Relaxed structures from a DFT study of interstitial Si near the interface of HfO2/SiO2 on Si(001)

They can include metastable forms and reference structures, such as a clean host or a free molecule. Learned potentials proposed many of the starting structures, and made any amorphous part.

A periodic cell (H4Hf33O130Si123, charge +1, net moment 1 μB), relaxed in r2SCAN:
290
Lattice="10.8885 0 0 0 10.8885 0 1.0762 -0.3654 37.9438" pbc="T T T"
O 2.85 2.735 0.103
O 8.313 8.114 0.16
Si 9.461 9.265 0.25
Si 4.033 3.856 0.269
Si 1.596 1.732 0.4
Si 2.003 7.045 0.368
Si 4.095 9.384 0.384
Si 7.515 1.798 0.549
Si 7.206 6.966 0.479
Si 9.182 3.581 0.575
Si 0.24 8.148 1.525
Si 2.828 0.052 1.587
Si 5.674 2.781 1.627
Si 8.485 0.022 1.696
Si 3.032 5.465 1.706
Si 5.629 8.198 1.708
Si 0.102 2.772 1.825
Si 8.314 5.386 1.777
Si 4.267 1.384 2.95
Si 1.555 4.166 3.048
Si 9.781 6.801 2.979
Si 1.526 9.54 2.974
Si 7.025 9.579 3.018
Si 6.923 4.109 3.133
Si 4.342 6.815 3.106
Si 9.782 1.306 3.17
Si 2.923 2.748 4.35
Si 8.395 8.177 4.343
Si 5.623 0.036 4.357
Si 8.344 2.716 4.416
Si 0.21 5.5 4.42
Si 2.908 8.201 4.361
Si 0.253 -0.04 4.468
Si 5.643 5.478 4.508
Si 4.275 9.558 5.738
Si 1.598 1.387 5.763
Si 6.971 1.377 5.756
Si 4.242 4.097 5.774
Si 9.723 4.106 5.751
Si 1.56 6.862 5.758
Si 7.049 6.851 5.779
Si 9.724 9.514 5.766
Si 2.941 0.035 7.134
Si 8.352 0.013 7.087
Si 0.204 2.745 7.106
Si 5.626 2.747 7.111
Si 2.901 5.489 7.108
Si 8.382 5.467 7.138
Si 5.651 8.207 7.111
Si 11.082 8.179 7.135
Si 9.703 1.382 8.449
Si 4.299 1.402 8.497
Si 1.548 4.138 8.465
Si 6.985 4.104 8.472
Si 4.28 6.83 8.466
Si 9.728 6.832 8.509
Si 1.554 9.552 8.472
Si 7.013 9.567 8.476
Si 5.679 0.049 9.837
Si 11.041 0.005 9.805
Si 8.335 2.731 9.825
Si 2.94 2.81 9.811
Si 5.632 5.467 9.837
Si 2.934 8.203 9.828
Si 11.082 5.469 9.854
Si 8.35 8.2 9.853
Si 1.542 1.413 11.049
Si 9.668 4.115 11.168
Si 1.565 6.847 11.189
Si 6.968 6.839 11.199
Si 4.333 9.565 11.165
Si 9.685 9.566 11.239
Si 7.006 1.388 11.256
Si 4.298 4.131 11.251
Si 2.953 0.122 12.371
Si 11.048 2.699 12.412
Si 11.089 8.203 12.546
Si 5.66 2.754 12.636
Si 2.939 5.542 12.58
Si 8.316 5.482 12.553
Si 5.651 8.21 12.599
Si 8.306 -0.004 12.664
Si 1.513 4.076 13.709
Si 1.641 9.651 13.705
Si 4.258 1.346 13.913
Si 9.746 1.382 13.893
Si 9.711 6.845 13.899
Si 6.985 4.147 14.017
Si 4.217 6.953 14.019
Si 6.965 9.523 14.113
Si 0.525 0.251 15.096
Si 2.613 2.553 15.066
Si 10.91 5.22 15.057
Si 8.701 3.009 15.191
Si 3.242 8.814 15.184
Si 5.064 10.431 15.22
Si 5.812 5.8 15.279
Si 8.194 7.883 15.39
O 1.546 1.429 15.596
O 9.82 4.125 15.687
O 7.027 6.797 15.723
H 0.813 5.856 16.135
O 3.056 3.326 16.433
O 8.162 2.234 16.537
O 11.125 10.316 16.493
H 5.343 -0.036 16.624
O 2.426 8.703 16.648
O 5.088 5.47 16.708
O 8.845 8.143 16.894
Si 1.233 9.466 17.453
O 6.46 3.628 17.901
Si 7.833 2.78 18.019
Si 2.582 3.449 17.97
O 10.027 5.979 17.968
O 1.05 4.036 18.063
Si 5.295 4.729 18.114
Si 9.73 7.563 18.112
O 11.128 8.386 18.172
O 9.205 3.532 18.522
O 3.808 4.306 18.638
Si 10.487 4.556 18.622
O 1.94 10.403 18.58
O 2.661 2.013 18.688
O 7.392 1.593 19.013
O 5.938 5.652 19.293
Si 2.087 0.803 19.562
O 8.95 7.771 19.567
O 0.59 1.246 20.025
O 6.604 10.118 20.004
O 10.728 4.815 20.201
Si 7.496 0.587 20.254
O 9.098 0.26 20.351
Si 1.312 8.506 20.701
Si 6.421 5.257 20.784
O 2.988 0.588 20.899
Si 10.307 1.028 21.074
O 7.859 4.583 21.054
Si 9.171 7.965 21.149
O 5.343 4.209 21.439
O 10.557 8.744 21.396
Hf 6.018 8.87 21.374
O 6.451 6.74 21.497
O 7.114 1.191 21.697
O 3.292 5.756 21.669
Hf 9.74 4.476 21.805
O 10.014 2.429 21.909
O 4.151 8.248 21.851
O 9.319 6.598 22.048
O 7.96 8.679 22.022
O 2.932 3.14 22.197
Si 3.959 4.374 22.214
O 1.596 7.624 22.219
O 10.715 0.176 22.4
Si 3.128 7.154 22.427
O 5.314 10.354 22.62
Hf 3.252 1.065 22.804
O 11.322 4.798 23.138
Hf 7.62 6.666 23.339
Hf 0.717 9.378 23.261
O 2.593 9.967 23.416
Hf 6.566 0.887 23.59
O 1.564 1.77 23.622
O 4.947 2.021 23.639
O 6.498 5.066 23.785
O 3.863 4.658 23.852
O 8.888 4.876 23.942
Hf 10.418 1.567 23.994
O 8.404 2.006 24.035
O 5.909 7.666 24.015
O 3.389 7.233 24.07
Hf 1.895 3.79 24.157
Hf 4.482 9.254 24.224
O 11.503 7.814 24.64
Hf 10.465 6.01 24.743
O 8.777 7.448 24.792
O 10.726 10.629 24.791
O 6.296 10.134 24.895
Hf 7.517 3.635 24.985
Hf 5.076 5.953 24.991
O 3.811 0.347 25.152
O 11.055 3.071 25.259
O 1.425 5.467 25.454
O 6.596 1.665 25.621
O 2.756 2.972 25.864
O 5.632 4.063 25.855
Hf 4.631 2.233 26.027
Hf 2.163 7.303 26.013
O 3.743 8.73 26.078
O 6.734 6.253 26.312
O 3.775 6.01 26.517
O 8.651 9.728 26.537
O 9.845 5.992 26.619
Hf 8.333 7.557 26.803
Hf 10.539 10.423 26.846
Hf 6.839 10.596 26.792
O 1.514 0.762 26.903
O 8.041 3.729 26.878
O 1.279 9.092 26.888
O 9.976 1.463 27.022
Hf 3.05 10.426 26.956
Hf 0.992 2.698 27.166
O 4.821 0.635 27.438
O 6.532 8.753 27.588
Hf 6.523 4.816 27.84
O 5.065 3.212 28.069
O 1.92 6.886 28.076
O 9.958 7.911 28.09
O 7.396 1.027 28.23
O 10.448 3.904 28.202
O 2.363 3.731 28.309
Hf 8.922 2.483 28.392
Hf 3.304 5.506 28.498
O 8.021 6.103 28.521
Hf 9.959 5.825 28.787
O 5.226 6.222 28.843
O 2.781 9.661 28.903
O 10.628 10.326 28.901
Hf 11.708 8.496 29.02
Hf 5.702 1.683 29.263
O 0.953 1.853 29.35
O 7.307 3.423 29.394
Hf 5.791 8.203 29.403
O 5.487 10.395 29.749
O 3.774 1.432 29.886
O 11.109 6.889 30.13
Hf 2.404 2.905 30.22
O 9.318 1.884 30.282
O 2.972 5.035 30.383
O 7.389 8.088 30.394
Hf 3.649 10.296 30.546
Hf 10.923 0.48 30.623
O 9.547 4.654 30.722
O 4.404 8.369 30.86
O 0.893 9.333 30.914
O 5.846 2.504 31.228
Hf 7.936 3.229 31.405
O 1.976 0.823 31.601
O 1.064 3.657 31.624
Si 10.586 4.468 31.943
Si 7.723 8.344 31.959
O 3.49 3.312 32.102
O 7.083 4.913 32.065
O 9.184 7.781 32.215
Hf 11.177 7.823 32.174
O 9.889 0.093 32.291
O 2.404 7.161 32.259
O 7.492 9.903 32.281
Si 4.845 2.559 32.525
Hf 2.519 5.135 32.48
O 7.784 1.66 32.586
O 11.246 5.765 32.63
O 3.236 9.791 32.677
O 6.499 7.557 32.783
Si 8.402 0.214 32.917
O 4.298 1.058 32.87
O 4.73 5.894 32.947
Si 2.778 0.434 32.995
O 9.748 3.552 33.028
Hf 4.068 7.896 32.975
Si 6.38 5.895 33.107
O 5.457 3.286 33.843
O 11.198 8.703 33.934
O 1.947 0.731 34.306
O 2.441 5.166 34.428
O 8.229 0.036 34.532
O 7.191 5.787 34.509
Si 9.978 3.401 34.703
O 3.414 7.578 34.811
O 11.505 2.84 35.019
O 8.772 2.478 35.21
O 9.644 4.88 35.244
O 9.258 7.435 35.222
O 3.484 2.516 35.293
Si 1.956 1.925 35.425
Si 5.109 2.778 35.378
Si 10.748 8.118 35.367
O 6.186 1.544 35.521
Si 8.494 6.025 35.47
Si 2.435 6.421 35.453
Si 7.798 1.216 35.554
O 11.816 6.953 35.713
O 5.433 3.802 36.6
O 10.806 9.21 36.59
O 1.858 1.253 36.89
O 2.86 5.865 36.911
O 8.166 0.768 37.045
O 7.879 5.961 36.965
H 5.813 9.589 37.11
H 10.733 3.629 37.181
O 4.086 7.884 37.849

A periodic cell (H4Hf33O130Si123, charge +1, net moment 1 μB), relaxed in r2SCAN:
290
Lattice="10.8885 0 0 0 10.8885 0 1.0762 -0.3654 37.9438" pbc="T T T"
O 2.877 2.731 0.112
O 8.348 8.108 0.166
Si 9.476 9.28 0.249
Si 4.047 3.866 0.282
Si 1.613 1.74 0.408
Si 2.026 7.064 0.369
Si 4.135 9.389 0.392
Si 7.224 6.977 0.49
Si 7.533 1.808 0.552
Si 9.211 3.586 0.582
Si 0.27 8.168 1.525
Si 2.861 0.057 1.588
Si 5.702 2.795 1.636
Si 8.51 0.032 1.699
Si 3.053 5.476 1.71
Si 5.664 8.209 1.729
Si 0.131 2.78 1.84
Si 8.344 5.393 1.778
Si 4.307 1.383 2.955
Si 9.823 6.803 2.978
Si 1.569 9.541 2.98
Si 7.069 9.581 3.034
Si 6.966 4.11 3.14
Si 1.595 4.166 3.06
Si 4.38 6.811 3.112
Si 9.821 1.302 3.175
Si 5.67 0.039 4.367
Si 2.971 2.746 4.358
Si 8.391 2.715 4.422
Si 0.255 5.503 4.426
Si 2.954 8.2 4.367
Si 8.447 8.176 4.352
Si 0.301 -0.04 4.472
Si 5.69 5.477 4.515
Si 4.331 9.55 5.745
Si 1.653 1.378 5.771
Si 7.029 1.371 5.765
Si 4.301 4.088 5.782
Si 9.779 4.098 5.757
Si 7.106 6.843 5.787
Si 1.617 6.855 5.765
Si 9.786 9.507 5.774
Si 3.002 0.025 7.142
Si 8.417 0.007 7.093
Si 0.266 2.737 7.113
Si 5.691 2.741 7.12
Si 2.967 5.483 7.114
Si 8.444 5.458 7.146
Si 0.26 8.172 7.144
Si 5.714 8.2 7.119
Si 4.372 1.386 8.5
Si 9.773 1.369 8.46
Si 1.622 4.124 8.466
Si 7.057 4.089 8.485
Si 4.354 6.815 8.478
Si 9.802 6.817 8.514
Si 1.63 9.532 8.487
Si 7.089 9.552 8.48
Si 5.759 0.033 9.839
Si 11.117 -0.014 9.812
Si 8.409 2.717 9.841
Si 3.021 2.798 9.81
Si 3.015 8.183 9.848
Si 5.714 5.456 9.852
Si 11.163 5.455 9.856
Si 8.429 8.184 9.858
Si 1.633 1.392 11.041
Si 9.757 4.103 11.173
Si 1.65 6.815 11.205
Si 7.064 6.822 11.216
Si 4.437 9.54 11.175
Si 9.769 9.539 11.249
Si 7.085 1.36 11.269
Si 4.384 4.11 11.258
Si 3.055 0.105 12.358
Si 11.141 2.677 12.398
Si 5.744 2.734 12.646
Si 3.032 5.509 12.598
Si 8.427 5.475 12.572
Si 5.763 8.192 12.626
Si 11.176 8.174 12.559
Si 8.39 -0.038 12.675
Si 1.61 4.024 13.717
Si 1.757 9.619 13.679
Si 4.348 1.313 13.92
Si 9.85 1.351 13.867
Si 7.102 4.117 14.011
Si 9.823 6.823 13.95
Si 4.329 6.918 14.028
Si 7.093 9.485 14.167
Si 0.606 0.186 15.062
Si 2.681 2.479 15.08
Si 11.027 5.175 15.074
Si 8.819 2.968 15.179
Si 3.359 8.793 15.167
Si 5.174 10.406 15.224
Si 5.942 5.764 15.272
Si 8.331 7.841 15.496
O 1.622 1.347 15.635
O 9.93 4.081 15.694
O 7.134 6.767 15.761
H 0.943 5.781 16.16
O 3.134 3.279 16.43
O 11.139 10.16 16.393
O 8.302 2.17 16.517
H 5.412 -0.054 16.635
O 2.546 8.705 16.633
O 5.224 5.365 16.684
O 8.961 8.029 17.027
Si 1.27 9.373 17.384
O 6.574 3.496 17.904
Si 7.974 2.685 18.009
Si 2.735 3.38 17.985
O 10.188 5.873 18.002
Si 5.444 4.633 18.087
O 1.193 3.912 18.159
Si 9.916 7.455 18.213
O 11.326 8.244 18.178
O 9.32 3.458 18.542
O 1.829 10.436 18.484
O 3.948 4.259 18.629
O 2.954 1.912 18.654
Si 10.617 4.457 18.674
O 7.6 1.484 19
O 6.115 5.565 19.245
Si 2.15 0.793 19.441
O 9.281 7.649 19.724
O 7.124 9.959 19.92
O 0.835 1.521 20.015
Si 7.831 0.493 20.24
Si 3.486 9.269 20.241
O 10.782 4.726 20.258
O 9.455 0.371 20.378
O 2.984 0.059 20.716
Si 6.328 5.234 20.809
Hf 6.078 8.746 21.04
Si 10.621 1.162 21.119
O 7.828 4.86 21.336
Si 9.343 7.957 21.311
O 5.261 4.148 21.355
O 6.08 6.678 21.507
O 3.132 5.657 21.598
O 7.329 1.059 21.659
O 2.967 2.871 21.686
O 3.953 8.267 21.769
O 10.259 9.141 21.791
Hf 9.818 4.524 21.894
O 7.866 8.301 21.948
O 10.098 2.464 22
Si 3.786 4.197 22.018
O 1.468 7.733 22.127
O 9.583 6.617 22.265
Si 2.884 7.076 22.313
O 11.381 0.42 22.358
O 5.626 10.007 22.468
Hf 3.04 1.133 22.862
O 4.904 1.707 23.173
Hf 7.54 6.514 23.178
Hf 0.73 9.325 23.184
O 11.316 4.857 23.251
O 2.691 9.989 23.33
Hf 6.555 0.766 23.458
O 3.716 4.388 23.706
O 1.606 2.135 23.776
O 6.397 4.928 23.771
O 8.824 4.813 23.948
O 3.289 7.083 23.948
Hf 10.462 1.659 24.035
O 5.832 7.495 24.016
Hf 4.517 9.051 23.987
O 8.4 1.935 24.08
Hf 1.807 4.013 24.502
O 11.412 7.89 24.649
O 10.667 -0.206 24.729
Hf 10.289 6.128 24.714
O 8.559 7.399 24.731
Hf 4.965 5.842 24.92
O 6.031 10.134 24.883
Hf 7.431 3.552 24.972
O 3.524 0.747 25.187
O 10.928 3.106 25.4
O 6.375 1.69 25.463
O 1.185 5.599 25.641
O 5.513 4.059 25.885
O 3.604 8.844 25.851
Hf 2.084 7.396 26.006
O 2.638 3.145 26.137
Hf 4.489 2.3 26.193
O 6.556 6.263 26.32
O 8.494 9.75 26.443
O 3.647 6.018 26.457
O 9.625 6.026 26.589
Hf 8.161 7.563 26.744
Hf 6.681 10.613 26.743
O 1.176 9.142 26.85
Hf 10.395 10.432 26.798
Hf 2.922 10.506 26.823
O 1.344 0.793 26.92
O 7.886 3.718 26.881
O 9.822 1.451 27.066
Hf 0.846 2.712 27.31
O 4.706 0.626 27.444
O 6.385 8.803 27.575
Hf 6.396 4.848 27.84
O 9.854 7.958 28.017
O 4.927 3.234 28.142
O 1.905 7.015 28.082
O 7.231 1.057 28.181
O 10.265 3.939 28.231
Hf 8.762 2.495 28.39
O 2.149 3.857 28.438
Hf 3.199 5.575 28.513
O 7.876 6.148 28.523
Hf 9.812 5.881 28.761
O 5.115 6.275 28.826
O 2.688 9.734 28.816
O 10.514 10.358 28.881
Hf 11.607 8.553 28.976
Hf 5.597 1.672 29.326
O 0.87 1.894 29.385
O 7.188 3.449 29.419
Hf 5.68 8.252 29.405
O 5.367 10.438 29.787
O 3.663 1.464 29.904
O 10.993 6.948 30.087
O 9.208 1.895 30.273
Hf 2.331 2.965 30.274
O 2.967 5.101 30.42
O 7.287 8.152 30.387
Hf 3.479 10.316 30.507
Hf 10.824 0.509 30.605
O 9.452 4.698 30.748
O 4.273 8.399 30.836
O 0.876 9.383 30.875
O 5.766 2.512 31.264
Hf 7.855 3.272 31.413
O 1.884 0.874 31.622
O 0.993 3.737 31.636
Si 7.642 8.403 31.949
Si 10.503 4.532 31.958
O 3.42 3.358 32.138
O 7 4.949 32.083
O 9.113 7.857 32.189
Hf 11.108 7.882 32.152
O 9.816 0.101 32.281
O 2.327 7.216 32.269
O 7.404 9.959 32.285
Hf 2.455 5.196 32.489
O 7.741 1.71 32.608
Si 4.77 2.594 32.562
O 11.163 5.838 32.628
O 3.149 9.835 32.669
O 6.429 7.605 32.779
Si 8.337 0.252 32.922
O 4.217 1.104 32.92
Si 2.701 0.475 33.005
O 4.662 5.949 32.968
Hf 3.997 7.953 32.97
O 9.703 3.596 33.052
Si 6.312 5.946 33.121
O 5.41 3.322 33.866
O 11.146 8.731 33.925
O 1.887 0.765 34.33
O 2.38 5.211 34.436
O 8.186 0.067 34.538
O 7.144 5.845 34.516
Si 9.94 3.437 34.722
O 3.356 7.632 34.811
O 11.468 2.876 35.045
O 8.74 2.507 35.232
O 9.216 7.474 35.226
O 3.446 2.554 35.321
O 9.599 4.916 35.263
Si 1.92 1.958 35.448
Si 5.075 2.807 35.4
Si 10.708 8.153 35.366
O 6.155 1.573 35.542
Si 8.451 6.065 35.477
Si 2.391 6.466 35.459
Si 7.767 1.243 35.569
O 11.773 6.992 35.728
O 5.421 3.833 36.614
O 10.782 9.248 36.587
O 1.846 1.277 36.913
O 2.843 5.906 36.909
O 7.851 5.998 36.98
O 8.152 0.784 37.054
H 5.861 9.589 37.121
H 10.768 3.643 37.193
O 4.134 7.882 37.854

A periodic cell (H4Hf33O130Si123, charge +1, net moment 1 μB), relaxed in r2SCAN:
290
Lattice="10.8885 0 0 0 10.8885 0 1.0762 -0.3654 37.9438" pbc="T T T"
O 2.879 2.705 0.091
O 8.355 8.08 0.159
Si 9.477 9.257 0.246
Si 4.045 3.844 0.271
Si 1.613 1.714 0.383
Si 2.031 7.043 0.352
Si 4.144 9.365 0.38
Si 7.532 1.781 0.536
Si 7.227 6.953 0.483
Si 9.211 3.558 0.568
Si 0.275 8.141 1.513
Si 2.863 0.032 1.568
Si 5.702 2.768 1.621
Si 8.507 0.006 1.689
Si 3.05 5.45 1.696
Si 5.668 8.182 1.722
Si 0.134 2.75 1.821
Si 8.347 5.364 1.765
Si 4.31 1.353 2.938
Si 1.598 4.134 3.045
Si 9.829 6.771 2.964
Si 1.577 9.512 2.962
Si 7.074 9.551 3.026
Si 6.971 4.078 3.126
Si 4.384 6.779 3.098
Si 9.825 1.272 3.159
Si 2.975 2.713 4.343
Si 8.453 8.142 4.339
Si 2.959 8.168 4.35
Si 5.672 0.007 4.354
Si 8.396 2.681 4.407
Si 0.259 5.469 4.412
Si 5.695 5.442 4.499
Si 0.307 10.815 4.453
Si 7.036 1.334 5.749
Si 9.785 4.062 5.742
Si 1.626 6.821 5.748
Si 4.337 9.512 5.73
Si 1.659 1.341 5.754
Si 4.309 4.05 5.766
Si 7.112 6.805 5.771
Si 9.796 9.472 5.757
Si 3.006 -0.015 7.126
Si 8.427 -0.031 7.074
Si 0.272 2.698 7.096
Si 5.698 2.702 7.106
Si 2.976 5.447 7.094
Si 8.449 5.419 7.131
Si 0.269 8.135 7.128
Si 5.719 8.16 7.102
Si 9.78 1.329 8.446
Si 1.633 4.083 8.442
Si 4.38 1.34 8.482
Si 7.066 4.047 8.472
Si 4.364 6.772 8.464
Si 9.813 6.776 8.495
Si 1.638 9.492 8.475
Si 7.102 9.507 8.457
Si 11.123 -0.054 9.799
Si 5.774 -0.016 9.813
Si 8.419 2.675 9.831
Si 3.029 2.756 9.786
Si 0.285 5.41 9.832
Si 5.724 5.412 9.839
Si 3.022 8.137 9.834
Si 8.439 8.139 9.838
Si 1.637 1.359 11.021
Si 4.46 9.485 11.149
Si 7.092 1.309 11.249
Si 4.394 4.057 11.238
Si 9.773 4.066 11.158
Si 1.654 6.762 11.189
Si 7.086 6.769 11.201
Si 9.773 9.494 11.231
Si 3.081 0.068 12.304
Si 11.148 2.642 12.392
Si 11.173 8.119 12.537
Si 5.757 2.682 12.628
Si 3.039 5.448 12.576
Si 8.451 5.429 12.57
Si 5.785 8.131 12.606
Si 8.392 -0.088 12.661
Si 1.785 9.568 13.595
Si 1.618 3.983 13.724
Si 9.847 1.309 13.848
Si 4.354 1.259 13.891
Si 7.133 4.046 13.995
Si 4.361 6.83 13.995
Si 9.827 6.79 13.968
Si 7.097 9.429 14.156
Si 0.62 0.123 14.972
Si 2.685 2.411 15.062
Si 11.034 5.137 15.084
Si 3.379 8.707 15.07
Si 8.837 2.909 15.212
Si 5.167 10.343 15.188
Si 5.965 5.667 15.26
Si 8.311 7.794 15.522
O 1.621 1.272 15.595
O 9.937 4.042 15.695
O 7.123 6.704 15.76
H 0.926 5.736 16.192
O 11.124 10.049 16.258
O 3.148 3.17 16.431
O 2.528 8.549 16.498
H 5.382 -0.13 16.606
O 8.353 2.139 16.582
O 5.289 5.159 16.655
O 8.889 7.998 17.074
Si 1.268 9.256 17.225
Si 2.76 3.292 17.982
O 11.321 8.175 18.048
Si 8.1 2.653 18.093
O 6.662 3.396 18.066
Si 5.515 4.533 18.109
O 10.147 5.882 18.1
O 1.238 3.887 18.152
Si 9.89 7.477 18.247
O 1.872 10.307 18.292
O 9.439 3.454 18.56
O 4.033 4.079 18.637
O 2.862 1.828 18.683
Si 10.692 4.476 18.706
O 7.915 1.467 19.151
O 6.123 5.585 19.189
Si 2.046 0.621 19.303
O 9.402 7.852 19.783
O 0.666 1.254 19.884
Si 2.426 6.378 19.851
O 7.038 10.088 20.06
O 10.919 4.734 20.293
O 2.048 7.918 20.434
Si 7.809 0.561 20.463
O 4.471 8.655 20.458
O 2.804 -0.115 20.599
Si 6.502 5.308 20.738
O 9.362 0.196 20.895
Si 3.02 9.106 20.925
O 7.941 4.651 21.116
Si 10.669 1.062 21.204
O 2.96 5.489 21.164
O 5.341 4.368 21.366
O 6.53 6.803 21.393
Si 9.518 8.064 21.393
Hf 6.206 8.927 21.35
O 3.311 2.747 21.664
O 7.113 1.203 21.766
Si 3.819 4.29 21.864
Hf 9.827 4.518 21.872
O 10.236 2.441 22.009
O 10.783 8.844 21.979
O 8.144 8.616 22.12
O 9.533 6.594 22.164
O 0.735 0.41 22.377
O 2.798 9.288 22.545
O 5.274 10.234 22.599
Hf 2.973 1.11 22.738
Hf 7.647 6.686 23.239
O 11.356 4.871 23.265
O 3.684 4.607 23.517
Hf 0.912 9.468 23.537
Hf 6.451 0.95 23.644
O 1.676 2.222 23.683
O 6.467 5.122 23.707
O 5.881 7.693 23.808
O 8.881 4.87 23.912
O 4.478 1.611 23.997
Hf 10.498 1.738 24.076
O 8.498 1.953 24.085
Hf 4.366 9.121 24.21
O 3.415 7.278 24.337
Hf 1.906 4.09 24.461
O 11.574 7.797 24.597
O 2.672 10.46 24.629
O 10.639 -0.172 24.723
Hf 7.455 3.604 24.833
Hf 4.994 5.989 24.827
Hf 10.362 6.092 24.785
O 8.717 7.471 24.783
O 5.971 10.2 24.975
O 10.982 3.162 25.388
O 6.565 1.666 25.664
O 5.565 4.127 25.737
O 1.263 5.558 25.715
Hf 4.601 2.413 26.044
O 2.7 3.009 26.028
Hf 2.247 7.346 26.044
O 6.566 6.379 26.243
O 3.821 8.795 26.277
O 8.499 9.801 26.448
O 3.739 5.863 26.5
O 9.684 6.029 26.636
Hf 6.662 -0.249 26.8
O 1.309 0.821 26.842
O 7.869 3.763 26.846
Hf 8.198 7.625 26.777
O 1.123 9.098 26.839
Hf 10.374 10.475 26.833
Hf 2.825 10.434 26.883
O 9.809 1.496 27.04
O 4.555 0.658 27.147
Hf 0.863 2.737 27.299
O 6.503 8.778 27.605
Hf 6.41 4.917 27.719
O 4.981 3.284 28.03
O 9.83 7.968 28.071
O 7.198 1.082 28.25
O 10.277 3.947 28.239
O 2.023 7.058 28.163
Hf 8.726 2.545 28.339
O 2.202 3.838 28.389
Hf 3.257 5.568 28.528
O 7.864 6.174 28.487
Hf 9.795 5.871 28.784
O 5.148 6.297 28.845
O 2.563 9.819 28.857
O 10.491 10.376 28.869
Hf 11.59 8.534 28.987
Hf 5.598 1.808 29.305
O 0.871 1.897 29.344
O 7.164 3.49 29.408
Hf 5.698 8.249 29.373
O 5.328 10.473 29.611
O 3.679 1.517 29.86
O 11.008 6.913 30.088
O 9.204 1.938 30.239
Hf 2.313 2.967 30.259
O 2.996 5.039 30.425
O 7.283 8.149 30.392
Hf 3.515 10.361 30.477
Hf 10.797 0.534 30.583
O 9.43 4.724 30.75
O 4.291 8.459 30.814
O 11.658 9.38 30.88
O 5.737 2.571 31.248
Hf 7.845 3.295 31.392
O 1.884 0.886 31.576
O 0.966 3.748 31.608
Si 7.625 8.411 31.949
Si 10.485 4.541 31.956
O 7 4.969 32.082
O 3.369 3.33 32.172
O 2.319 7.212 32.226
O 9.091 7.857 32.205
Hf 11.082 7.882 32.158
O 9.796 0.147 32.268
O 7.389 9.974 32.259
Hf 2.436 5.193 32.476
O 7.699 1.723 32.576
Si 4.748 2.6 32.556
O 11.15 5.836 32.64
O 3.123 9.839 32.631
O 6.407 7.623 32.783
Si 8.312 0.274 32.897
O 4.223 1.085 32.863
O 4.651 5.954 32.948
Hf 3.979 7.958 32.939
Si 2.691 0.481 32.966
O 9.689 3.593 33.04
Si 6.3 5.96 33.116
O 5.4 3.315 33.858
O 11.14 8.733 33.927
O 1.882 0.778 34.291
O 2.379 5.21 34.421
O 8.165 0.074 34.511
O 7.127 5.856 34.514
Si 9.928 3.433 34.71
O 3.34 7.638 34.782
O 11.457 2.873 35.031
O 8.729 2.504 35.222
O 9.586 4.912 35.249
O 9.21 7.47 35.225
O 3.44 2.549 35.304
Si 1.912 1.955 35.426
Si 5.067 2.802 35.392
Si 2.389 6.466 35.441
Si 10.703 8.146 35.365
O 6.144 1.568 35.537
Si 8.44 6.062 35.469
Si 7.756 1.239 35.557
O 11.769 6.983 35.719
O 5.415 3.827 36.606
O 10.78 9.237 36.588
O 1.845 1.261 36.886
O 2.848 5.898 36.885
O 8.151 0.765 37.035
O 7.845 5.983 36.973
H 5.875 9.561 37.111
H 10.765 3.615 37.178
O 4.144 7.858 37.842
